{"compound": "SrTa2O6", "space_group": "C2/m", "system": "(010) surface, 3.9 Å film", "method": "r2SCAN+rVV10", "E_surf [J/m2]": 0.99}
{"compound": "CsNa5Bi2", "space_group": "P3m1, No. 156", "method": "SevenNet-l3i5 (machine-learned potential)", "remark": "doubtful: it relaxed to a cell whose proportions differ from the given one's by over 8%", "softest optical mode frequency at q = 0 (negative if unstable) [cm^-1]": 17.80}